Calculated properties

We ran HSE06 on antisite C on the Si sublattice complexed with the Si vacancy in 4H-SiC (4H polytype, charge -2, spin 1, on the hexagonal site of Si and the quasi-cubic site of Si, about C1 symmetry, nucleus: C with 4 Si at 1.87 to 1.90 Å, 2.92 Å from the atom with the most spin, mean of 2 alike) and found that its smallest-magnitude principal value of the ¹³C hyperfine tensor is 8.73 MHz, its principal ¹³C hyperfine coupling constant of intermediate magnitude is 8.80 MHz, its largest-magnitude principal component of the carbon-13 HFC tensor is 14.0 MHz and its core-polarization correction to the ¹³C Fermi-contact hyperfine coupling is -1.50 MHz.
When Ti at a substitutional site in cubic diamond (C) (charge -1, spin 1/2, about D2d symmetry, nucleus: C with 3 C at 1.49 Å and 1 Ti at 1.85 Å, 1.85 Å from the atom with the most spin, mean of 4 alike) is calculated with HSE06, the smallest-magnitude principal value of the ¹³C hyperfine tensor is -10.5 MHz, the principal ¹³C hyperfine coupling constant of intermediate magnitude is -12.3 MHz, the largest-magnitude principal component of the carbon-13 HFC tensor is -13.3 MHz and the core-polarization correction to the ¹³C Fermi-contact hyperfine coupling is 2.73 MHz.